Simulation summary

Crystal & Space group & Theory & Density [g/cm³] & Mean distance to the nearest neighbour [Å] & Lattice constant a [Å] & Lattice constant b [Å] & Lattice constant c [Å] & Shortest distance from Ag to another atom [Å] \\
\hline
Ag2AlZn5 & Pbam, No. 55 & r2SCAN & 7.778 & 2.696 & 5.806 & 10.79 & 3.881 & 2.695 \\